Calculated properties

Within r2SCAN meta-GGA, a sheet of ZrTiSe2Te2 (space group Pm) (2 layers) is found to have a work function of 5.14 eV. The (100) facet of β-PtO₂ (13.4 Å thick film) was studied in r²SCAN+D3(BJ), where its work function equals 6.86 eV. Within r2SCAN meta-GGA, the (010) facet of intermetallic V₅Ir (space group Cmmm) (18.7 Å thick film) is found to have a work function of 4.76 eV. The (112̄0) facet of GeSi₆C (space group R3m) (9.2 Å thick film) was studied in DFT-LDA, where its work function equals 5.10 eV. Within r2SCAN meta-GGA, the (100) facet of tantalum niobium carbide (TaNb₃C₂) (space group Pmn2₁) (9.2 Å thick film) is found to have a work function of 3.36 eV. Within PBEsol+SOC, the (110) facet of intermetallic Zr₂FeIn (space group P4/mmm) (6.7 Å thick film) is found to have a work function of 4.04 eV. Within mBEEF, the (001) facet of scandium manganese germanide (ScMnGe) (space group I4/mmm) (6.7 Å thick film) is found to have a work function of 3.26 eV. Within HSEsol, the (110) facet of intermetallic Zr₅Zn (space group P4/mmm) (8.9 Å thick film) is found to have a work function of 4.01 eV. Within HSE06 hybrid DFT, the (010) facet of intermetallic CaMn₂Bi₂ (space group P2₁/m) (6.1 Å thick film) (remark: not the ground state; doubtful) is found to have a work function of 3.34 eV. Within SOGGA, the (001) surface of RhPt2Pd8 (space group C2/m) (11.8 Å film) is found to have a work function of 4.96 eV. A thin film exposing the (112̄0) face of intermetallic La₂PtPd (t_film ≈ 8 Å, surface ∥ parent {110}_cubic) was studied in GGA-PBEsol, where its work function equals 3.35 eV. The (010) surface of VCr5 (space group Cmmm) (12.0 Å film) was studied in HSE06 hybrid DFT, where its work function equals 4.88 eV. The (100) facet of NbSiSb (space group P4/nmm) (5.4 Å thick film) was studied in GGA-PBEsol, where its work function equals 4.42 eV. Within GGA-PBEsol, a thin film exposing the (001) face of intermetallic Ta₂W (approximately 10 Å thick, with Ti on the outermost Ta sites) is found to have a work function of 3.32 eV. Within BLYP, a thin film exposing the (100) face of ScGeTe (slab thickness of about 10 Å, indexed in the ordered cell, Te atoms nearest the surface replaced with Se) is found to have a work function of 3.88 eV. The (112̄0) facet of tantalum iron germanide (TaFeGe) (space group P6₃mc) (4.1 Å thick film) was studied in r2SCAN meta-GGA, where its work function equals 4.23 eV.